Calculated properties

Calculations on the reaction Ru(CH2CHCHCH2)(CO)3* + O* → Ru(CO)3* + CH2CHCHCH2O* on Ru(0001) precovered with 10.1 O per nm² (1.59 nm² cell) with rev-vdW-DF2 (remark: this method missed its lab check on clean surfaces' barriers; a ligand is bound by another atom than usual; the barrier may be too low, as DFT didn't follow the whole path; a lower path may have been missed; only an estimate, as no saddle converged) yield a ΔE‡ from the separately adsorbed reactants of 2.47 eV.
Calculations on the reaction Si$_{2}$H$_{6}$* + Cl* → SiH$_{3}$SiH$_{2}$* + HCl* on Si-terminated NiSi$_{2}$(111) precovered with 8.7 Cl per nm² (supercell area of 1.15 nm²) with RPBE//rev-vdW-DF2 (remark: the surface itself rearranges; the layer rearranges into a higher form than its reference, and a lower one may exist; the barrier may be too high, as the path starts above the reactants' lowest state; a lower path, on which other bonds change too, may exist) yield a ΔE‡ from the separately adsorbed reactants of 3.59 eV and a reverse reaction barrier with respect to separately adsorbed products of 2.63 eV.
With RPBE//rev-vdW-DF2, we obtain for the Rh(CH$_{2}$CHCH$_{2}$)$_{3}$ + O → Rh(CH$_{2}$CHCH$_{2}$)$_{2}$ + CH$_{2}$CH(CH$_{2}$)O reaction with all species adsorbed on Rh(100) (remark: a bond is so stretched that an adsorbate may be little more than its pieces; the barrier may be far too high, as the path may not begin at the reactant's lowest pose; the path may not begin at the reactant's pose; DFT didn't follow the whole path) a ΔE‡ from the separately adsorbed reactants of 1.19 eV.
Calculations on the reaction Mo((CH3)3CN)2(N(CH3)2)2* + H* → Mo((CH3)3CN)2(N(CH3)2)* + HN(CH3)2* on Mo(321) precovered with 7.8 H per nm² (supercell area of 1.67 nm²) with RPBE//rev-vdW-DF2 (remark: the barrier may be too low, as DFT didn't follow the whole path; DFT didn't follow the whole path) yield a ΔE‡ from the separately adsorbed reactants of 0.97 eV.
Calculations on the reaction H2* + O* → OH* + H* on Si-terminated Mo5Si3(110) with RPBE//rev-vdW-DF2 (remark: DFT didn't follow the whole path) yield a ΔE‡ from the separately adsorbed reactants of 1.06 eV.
Calculations on the reaction NbF$_{5}$* + H* → NbF$_{4}$* + HF* on Si-terminated NbSi$_{2}$(10$\bar{1}$2) precovered with 9.8 H per nm² (supercell area of 1.53 nm²) with r2SCAN+rVV10//rev-vdW-DF2 (remark: the same calculation in rev-vdW-DF2 missed its lab check on clean surfaces' barriers; it may split as it lands; the surface itself rearranges; the layer rearranges into a higher form than its reference, and a lower one may exist; the barrier may be too low, as DFT didn't follow the whole path; DFT didn't follow the whole path) yield a ΔE‡ from the separately adsorbed reactants of 2.07 eV.
With RPBE//rev-vdW-DF2, we obtain for TaF$_{5}$* + Al* → TaF$_{4}$* + AlF* on Al-terminated Al$_{3}$Ta(110) with an Al precoverage of 17.2 per nm² (supercell area of 1.4 nm²) (remark: the barrier may be too low, as DFT didn't follow the whole path; a lower minimum lies just before the saddle; DFT didn't follow the whole path) a ΔE‡ from the separately adsorbed reactants of 0.47 eV.
With rev-vdW-DF2, we obtain for the surface step Si$_{2}$H$_{6}$* + Cl* → SiH$_{3}$SiH$_{2}$* + HCl* on Si-terminated tetragonal MoSi$_{2}$(112) with 4.8 Cl per nm² already adsorbed (supercell area of 1.24 nm²) (remark: this method missed its lab check on clean surfaces' barriers; the surface itself rearranges; the layer rearranges into a higher form than its reference, and a lower one may exist) a ΔE‡ from the separately adsorbed reactants of 1.24 eV, a reverse reaction barrier with respect to separately adsorbed products of 0.72 eV and a ΔΔE_TS (covered − clean, each vs. gas phase) of 0.51 eV.